DFT results

DFT (r2SCAN) gives ZrNi₂Pt [I-4m2, no. 119] a Drude plasma energy ħΩ_p of 3.97 eV, a root-mean-square Fermi velocity of 4.14 ×10⁵ m/s, a ρλ of 14.2 ×10⁻¹⁶ Ω m², an ωp,min of 3.89 eV, a maximum plasma frequency of 4.00 eV and a best-axis ρλ of 13.2 ×10⁻¹⁶ Ω m². DFT (r2SCAN) predicts that VAs [Cmcm, no. 63] has a Drude plasma energy ħΩ_p of 1.85 eV, a root-mean-square Fermi velocity of 1.89 ×10⁵ m/s, a ρλ of 29.2 ×10⁻¹⁶ Ω m², an ωp,min of 1.56 eV, a maximum plasma frequency of 2.07 eV and a best-axis ρλ of 24.1 ×10⁻¹⁶ Ω m².